Q: What does r2SCAN+rVV10 give for the K-Ti-Bi compound KTi3Bi5 [P6/mmm]?
A: The shortest Ti–Bi distance is 2.88 Å, the nearest-neighbour Ti–Ti distance is 2.88 Å and the shortest K–Bi distance is 3.94 Å.